Within r²SCAN, TlPdLa(11-21) surface (No. 189) is found to have a surface energy of 0.89 J/m².
Within r²SCAN, defect chalcopyrite Al2HgS4(101) surface (remark: may be polar) is found to have a surface energy of 0.52 J/m².
InHg12Cs12Sb11Se36(010) surface (No. 8) was studied in r²SCAN, where its surface energy equals 0.20 J/m².
Within r²SCAN, the (100) surface of CsPaO3 (Pm-3m) is found to have a surface energy of 0.69 J/m².
Within r²SCAN, IrTa8(01-12) surface (No. 148) is found to have a surface energy of 2.97 J/m².
The (110) surface of Sr7In3N2 (Cmmm) was studied in r²SCAN, where its surface energy equals 0.61 J/m².
Zn3Cu2Ba(10-10) surface (No. 191) was studied in r2SCAN+rVV10, where its surface energy equals 0.90 J/m².
MgP4(110) surface (No. 14) was studied in r²SCAN, where its surface energy equals 0.84 J/m².